DFT results

According to CCSD(T)//ωB97X-D3(BJ), gaseous As(tBu) (name: (tert-butyl)arsenic) (remark: not checked against measurements) has a vertical ionization potential of 8.41 eV, an adiabatic ionization energy (rearranged cation) of 7.93 eV, a vertical EA of 0.83 eV, an electron affinity (adiabatic) of 0.93 eV and an E(neutral) − E(anion) at the anion's equilibrium geometry of 0.91 eV.